compound  symmetry  system  functional  remark  result
Mn$_{4}$CaC$_{3}$  P4/mmm  -  r2SCAN  -  E$_{f}$ 0.0 eV per atom
Ta$_{3}$B  Pmmn  -  r2SCAN  -  ρ 15.66 g/cc; energy above the lowest-energy combination of other phases 24 meV atom⁻¹; crystal binding energy relative to isolated atoms 7.96 eV per atom; N(E$_{F}$) 0.64 per eV per atom
In$_{2}$Te$_{3}$  P2/m  -  r2SCAN+rVV10  -  net magnetic moment μ 0.0 μ_B/atom
W$_{2}$TaZr$_{2}$C$_{3}$  I4/mmm  (110) facet  r2SCAN  -  electron work function 4.2 eV
Ni$_{3}$Co$_{3}$C  P$\bar{3}$m1  -  r2SCAN  -  E$_{f}$ 0.1 eV per atom
Mo$_{5}$P$_{3}$  Pmm2  -  r2SCAN+rVV10  -  average volume per atom 15 Å³/atom
C$_{7}$HN  Pnma  -  r2SCAN  -  elastic shear modulus 30 GPa; elastic modulus 76 GPa
SnGe$_{7}$P$_{16}$  P2/m  -  r2SCAN  -  net magnetic moment μ 0.0 μ_B/atom
MnAl3Ge  R-3m  -  r2SCAN  -  average volume per atom 18 Å³/atom
chalcopyrite SnCdSb$_{2}$  -  -  r2SCAN+rVV10  -  ρ 5.73 g/cc; energy above the lowest-energy combination of other phases -5 meV atom⁻¹; crystal binding energy relative to isolated atoms 2.65 eV per atom; N(E$_{F}$) 0.00 per eV per atom
Fe$_{2}$Ti  I4/mmm  j: 0.0, double counting: fixed, bands: pbesol, kelvin: 600  PBEsol+DMFT at 600 K with J = 0 eV and a fixed double counting  -  DMFT magnetic-ion character of the band-edge states (lesser of the two edge values, 0 if there is no gap or a broad band defines it) 0.00 %
NbAsS$_{5}$  P$\bar{1}$  -  r2SCAN+rVV10  -  average volume per atom 22 Å³/atom
Nb$_{2}$RuO$_{6}$  Pbcn  -  r2SCAN  -  E$_{f}$ -2.4 eV per atom
WRhYO$_{6}$  P$\bar{3}$1c  -  r2SCAN  -  computed band gap 2.0 eV
Cu3GaO6  R3  -  r2SCAN+rVV10  -  E$_{f}$ -1.0 eV per atom
VSnPt$_{2}$Se$_{6}$  P1  -  r2SCAN+rVV10  -  maximum local moment m$_{max}$ 1.49 μ_B; saturation magnetization 0.00 T; modulus of the electron spin polarization P(E$_{F}$) 0.00 %; min(E$_{non}$-FM) − E$_{FM}$ -19 meV per magnetic atom
Be$_{3}$MgC$_{2}$  P6$_{3}$mc  (10$\bar{1}$0) facet  r2SCAN  -  surface energy 1.9 J m⁻²
InZrN  P4/nmm  -  r2SCAN  -  net magnetic moment μ 0.0 μ_B/atom
Ti4Ru3Cu3  Pm  -  r2SCAN  -  maximum local moment m$_{max}$ 0.43 μ_B; saturation magnetization 0.01 T; modulus of the electron spin polarization P(E$_{F}$) 1 %; min(E$_{non}$-FM) − E$_{FM}$ 7 meV per magnetic atom
SrTiC  P21/m  -  r2SCAN  -  average volume per atom 25 Å³/atom
Fe$_{2}$OCl$_{4}$  Cmc2$_{1}$  -  the RPA on the spins' coupling (on r2SCAN+U's orbitals)  -  energy of antiparallel relative to parallel spins in the random phase approximation -230 meV per magnetic atom; single-anion-mediated magnetic coupling from the RPA -230.5 meV
RhCo$_{3}$Si$_{2}$  R$\bar{3}$m  -  r2SCAN  the magnetic order is undecided  net magnetic moment μ 0.6 μ_B/atom
Cu$_{3}$Sr  R$\bar{3}$m  -  r2SCAN  -  E$_{f}$ -0.1 eV per atom
InGa3Sb4  P-421m  -  r2SCAN+rVV10  -  average volume per atom 30 Å³/atom